Crystal & Symmetry & Case & Functional & Remark & Result \\
\hline
Ga2 In1 N3 & P3m1 & (0001) plane strained biaxially by +2.4% & PBEsol+D3(BJ) & - & energy relative to the unstrained cell 14.43 meV/atom; mean in-plane stress, positive in tension 7.388 GPa \\
Hf1 Ni2 P2 & P-3m1 & - & DFT-r2SCAN & doubtful: the average over energy may be far from the value at the Fermi level itself, and can even change the other way & density of states within about 0.2 eV of the Fermi level 0.724 states/eV per atom \\
Mg2TiAl & F222 & - & DFT (LDA) & - & magnetic moment 0.0 μB per atom \\
Sc2Mn3Fe & R-3m & - & DFT-PBEsol & - & lattice constant a 4.766 Å; lattice constant c 12.25 Å; density 6.422 g/cm³; mean distance to the nearest neighbour 2.535 Å \\